When Ga on Si's site next to vanadium (V, which isn't a vacancy) on Si's site in 4H-SiC (P63mc) (4H polytype, charge -1, spin 1/2, on the hexagonal site of Si and the quasi-cubic site of Si, about Cs symmetry, nucleus: Si with 4 C at 1.85 to 1.90 Å, 3.11 Å from the atom with the most spin, mean of 2 alike) is calculated with DD-PBE0 on HSE06 geometries (remark: the isotropic part lacks core polarization), the Fermi-contact hyperfine coupling a for silicon-29 is -24.5 MHz and the silicon-29 dipolar hyperfine coupling constant (A∥ − A_iso)/2 is -1.74 MHz.

We ran DD-PBE0 on HSE06 geometries on a selenium–indium defect pair (Se_Si–In_Si) in Si (charge 0, spin 1/2, about C3v symmetry, nucleus: Si with 3 Si at 2.34 Å and 1 Se at 2.48 Å, with the most spin, mean of 3 alike) (remark: probably depends on the cell's size; the isotropic part lacks core polarization) and found that its Fermi-contact hyperfine coupling a for silicon-29 is -25.6 MHz and its silicon-29 dipolar hyperfine coupling constant (A∥ − A_iso)/2 is -12.2 MHz.

When Pd on Si's site in zinc-blende SiGe (F-43m) (an ordered alloy, charge +1, spin 1/2, about C3v symmetry, nucleus: Si with 4 Ge at 2.40 Å, 10.02 Å from the atom with the most spin, mean of 3 alike) is calculated with HSE06 (remark: sensitive to the k-mesh; rough, as it's sensitive to the k-mesh; the isotropic part lacks core polarization), the Fermi-contact hyperfine coupling a for silicon-29 is -2.85 MHz and the silicon-29 dipolar hyperfine coupling constant (A∥ − A_iso)/2 is -1.11 MHz.

When a phosphorus–aluminum defect pair (P_Si–Al_Si) in sinoite (Si₂N₂O) (charge -1, spin 1/2, about C1 symmetry, nucleus: Si with 1 O at 1.62 Å and 3 N at 1.70 to 1.72 Å, 3.03 Å from the atom with the most spin) is calculated with DD-PBE0 on HSE06 geometries (remark: this charge is never the stable one; the isotropic part lacks core polarization), the Fermi-contact hyperfine coupling a for silicon-29 is 8.34 MHz and the silicon-29 dipolar hyperfine coupling constant (A∥ − A_iso)/2 is -1.49 MHz.

When Si on B's site next to a vacancy of N in BN (F-43m) (charge 0, spin 1, about C3v symmetry, nucleus: Si with 3 N at 1.85 Å and 3 B at 2.18 Å, part of the defect and with the most spin) is calculated with r²SCAN on HSE06 geometries (remark: the isotropic part lacks core polarization), the Fermi-contact hyperfine coupling a for silicon-29 is 46.8 MHz and the silicon-29 dipolar hyperfine coupling constant (A∥ − A_iso)/2 is 13.4 MHz.

We ran HSE06 on B on Si's site next to Zr on Si's site in alpha-quartz SiO2 (P3221) (charge 0, spin 1/2, about C1 symmetry, nucleus: Si with 4 O at 1.60 to 1.64 Å, 3.01 Å from the atom with the most spin) (remark: the isotropic part lacks core polarization) and found that its Fermi-contact hyperfine coupling a for silicon-29 is 12.7 MHz and its silicon-29 dipolar hyperfine coupling constant (A∥ − A_iso)/2 is -0.63 MHz.

When an iridium substitutional on silicon (Ir_Si) in beta-Si₃N₄ (P6₃/m, No. 176) (charge -1, spin 1, about Cs symmetry, nucleus: Si with 4 N at 1.66 to 1.73 Å, 3.17 Å from the atom with the most spin) is calculated with DD-PBE0 on HSE06 geometries (remark: the ground state is unsure; the isotropic part lacks core polarization), the Fermi-contact hyperfine coupling a for silicon-29 is -1.93 MHz and the silicon-29 dipolar hyperfine coupling constant (A∥ − A_iso)/2 is 0.61 MHz.

When a vacancy of O next to a vacancy of Si in ZrSiO4 (I41/amd) (charge -3, spin 1/2, about Cs symmetry, nucleus: Si with 4 O at 1.62 Å, 3.65 Å from the atom with the most spin) is calculated with r²SCAN on HSE06 geometries (remark: the isotropic part lacks core polarization), the Fermi-contact hyperfine coupling a for silicon-29 is -21.4 MHz and the silicon-29 dipolar hyperfine coupling constant (A∥ − A_iso)/2 is -1.03 MHz.

We ran r²SCAN on HSE06 geometries on a silicon–silicon defect pair (Si_Zr–Si_Zr) in m-ZrO₂ (charge -1, spin 1/2, about C1 symmetry, nucleus: Si with 6 O at 1.78 to 1.87 Å, part of the defect, 3.31 Å from the atom with the most spin) (remark: this charge is never the stable one; the isotropic part lacks core polarization) and found that its Fermi-contact hyperfine coupling a for silicon-29 is -88.8 MHz and its silicon-29 dipolar hyperfine coupling constant (A∥ − A_iso)/2 is -1.45 MHz.

When Sb on Hf's site in HfSiO4 (I41/amd) (charge -2, spin 1/2, about D2d symmetry, nucleus: Si with 4 O at 1.61 to 1.63 Å, 3.66 Å from the atom with the most spin, mean of 4 alike) is calculated with DD-PBE0 on HSE06 geometries (remark: this charge is never the stable one; the isotropic part lacks core polarization), the Fermi-contact hyperfine coupling a for silicon-29 is 1.42 MHz and the silicon-29 dipolar hyperfine coupling constant (A∥ − A_iso)/2 is -0.20 MHz.

We ran PBEsol on HSE06 geometries on a silicon–aluminum defect pair (Si_Hf–Al_Zr) in HfZrO₄ (Pc, No. 7) (polar orthorhombic phase, Hf and Zr in alternate (001) planes, charge 0, spin 1/2, about C1 symmetry, nucleus: Si with 6 O at 1.74 to 1.86 Å, part of the defect, 1.79 Å from the atom with the most spin) (remark: a lower, rearranged state exists; the isotropic part lacks core polarization) and found that its Fermi-contact hyperfine coupling a for silicon-29 is 26.1 MHz and its silicon-29 dipolar hyperfine coupling constant (A∥ − A_iso)/2 is -0.47 MHz.